When MnFe3 in P4/mmm, no. 123 is calculated with r²SCAN, the net magnetic moment μ is 0.00 Bohr magnetons per atom.
We ran r²SCAN on MgAl2SiN4 in Pmn21, no. 31 and found that its net magnetic moment μ is 0.00 Bohr magnetons per atom.